Calculated properties

crystal	space group	system	method	result
orthorhombic RuW5Ta6	Immm	(001) facet, 6.8 Å film	DFT-r2SCAN	density of electronic states g(E) within roughly 0.2 eV on either side of the Fermi level 0.997 states/eV per atom
Ag2AsS3	Cm	Te substituting for S (next to 2 Ag and 2 As), 1 in 15	DFT-PBEsol	substitution energy E_sub 0.36 eV
rhombohedral Tl3AsS3	R3m	under +1.6% of biaxial strain in the (0001) plane	DFT-PBEsol	calculated widest gap in the density of states around EF 0.737 eV; calculated electronic gap between occupied and empty levels 0.737 eV
monoclinic Ni3PtCr	C2/m	(100) facet, 6.3 Å film	MACE-MPA-0 (machine-learned potential)	γ_surf 2.40 J/m²
tetragonal NiTaTi2	P4/mmm	(110) facet, 8.4 Å film	DFT-PBEsol	γ_surf 2.24 J/m²
TiNi2Cu	Pmmn	(100) surface, 4.2 Å film	EAM (force field)	γ_surf 1.68 J/m²
Sc3Hf2N4	C2/m	(001) surface, 6.7 Å film	DFT-HSE06	calculated band gap 0.00 eV
cubic InAuLaSr	F-43m	substitutional lutetium impurity at the lanthanum site (Lu_La), 1 in 8	WC	density of electronic states g(E) within roughly 0.4 eV on either side of the Fermi level 0.668 states/eV per atom